formula & case & theory & remark & stable charge state q for all Fermi levels in the 4H-SiC gap [e] \\
\hline
O interstitial near the interface of SiO$_{2}$ on both c-plane faces of 4H-SiC (model no. 3) & depth 1.0 Å in the amorphous SiO$_{2}$ from interface 1 with the Si-face (0001) 4H-SiC, bonds to 2 Si when charged 0, to 2 Si when charged -2 & TASK & one site in one model; shallow levels aren't counted; the defect moves or rebonds away from this site & 0.00 \\